Simulation summary

Sr2Ni4SnSb3 (P-4m2) by N12 => average DOS within approximately ±0.4 eV of the Fermi level 0.593 states/eV per atom